HSE06 predicts that an osmium dopant on an aluminum site in wurtzite aluminium nitride (charge -2, spin 3/2, about C3v symmetry, nucleus: Al with 4 N at 1.83 to 1.92 Å, 3.09 Å from the atom with the most spin, mean of 6 alike) has a quadrupole coupling eQVzz/h of ²⁷Al of -6.73 MHz, a field-gradient asymmetry η of 0.31, a net spin on the atom (in its Voronoi cell) of 0.033 electrons, a net s spin on the atom (in its PAW sphere) of -0.001 electrons, a net p spin on the atom (in its PAW sphere) of 0.002 electrons and a net d spin on the atom (in its PAW sphere) of 0.005 electrons.
DD-PBE0 on HSE06 geometries predicts that Hf on Al's site next to interstitial O in alpha-Al2O3 in R-3c (charge +2, spin 1/2, about C1 symmetry, nucleus: Al with 6 O at 1.75 to 1.93 Å, 1.78 Å from the atom with the most spin) has a quadrupole coupling eQVzz/h of ²⁷Al of -10.5 MHz and a net spin on the atom (in its Voronoi cell) of -0.009 electrons.